Simulation summary

When Ni on a Si site at the Σ5 (310)[001] symmetric tilt grain boundary of CaF2-type NiSi$_{2}$ (antisite on the Si sublattice, 1.2 Å from the boundary plane, areal density 1/0.92 nm⁻²) is calculated with r2SCAN (remark: not checked against measurements), the impurity segregation energy with respect to a substitutional lattice site in bulk NiSi$_{2}$ (negative if bound) is 0.40 eV.